{"formula": "monoclinic Fe5Rh", "sg": "C2/m, no. 12", "xc": "r²SCAN", "E_f [eV atom⁻¹]": -0.11}
{"formula": "orthorhombic CaGe4Ir2Y", "sg": "Immm, no. 71", "xc": "r²SCAN", "electronic DOS at the Fermi energy [per eV per atom]": 0.31}
{"formula": "tetragonal Hf6InMg", "sg": "P4/mmm, no. 123", "xc": "r²SCAN", "G [GPa]": 59.9, "Young's modulus (Y) [GPa]": 150, "Poisson ratio (ν)": 0.25, "theoretical density [g/cc]": 11.7, "B [GPa]": 101, "elastic anisotropy (universal index)": 0.23}
{"formula": "trigonal Br6MnPb", "sg": "P-31m, no. 162", "xc": "r²SCAN+U+rVV10 shifted to the HSE06 gap", "theoretical excess of the optical onset over the energy gap [eV]": 0.08, "photon energy at which the direct absorption coefficient reaches 10 μm⁻¹ [eV]": 1.09, "direct absorption coefficient at 589 nm [per μm]": 7.6, "ideal solar cell efficiency for a 0.5 μm thick absorber with direct absorption only [%]": 25.3}
{"formula": "orthorhombic Br2ClRu", "sg": "Amm2, no. 38", "xc": "r²SCAN+rVV10", "magnetization M [μB per atom]": 0.09}
{"formula": "monoclinic AuO8RbS2", "sg": "C2/m, no. 12", "xc": "r²SCAN", "energy above hull (E_hull) [meV/atom]": 0.0, "cohesive energy [eV atom⁻¹]": 4.06, "theoretical density [g/cc]": 4.52, "formation energy per atom including spin-orbit coupling [eV atom⁻¹]": -1.333}
{"formula": "rhombohedral BrClOPa", "sg": "R3m, no. 160", "xc": "HSE06", "theoretical E_gap [eV]": 2.09}
{"formula": "monoclinic EuH2O4Sn2", "sg": "P21, no. 4", "xc": "HSE06", "theoretical smallest valence-to-conduction band separation at the same k-point [eV]": 0.51}